Q: What does r2SCAN+rVV10 give for Rb3HBrCl in P2_1/m, #11?
A: The quadrupole coupling size (Br) is 2.76 MHz, the highest NQR line (Br) is 1.42 MHz, the field gradient Vzz (Cl) is 0.35 ×10²¹ V/m², the field gradient's asymmetry (Cl) is 0.09, the quadrupole coupling size (Cl) is 0.692 MHz and the highest NQR line (Cl) is 0.347 MHz.

Task: estimate the r2SCAN result for Sr2MgPd3As4 (strontium magnesium palladium arsenide) in P-4m2, #115.
Answer: quadrupole coupling size (Mg) 0.230 MHz and highest NQR line (Mg) 0.069 MHz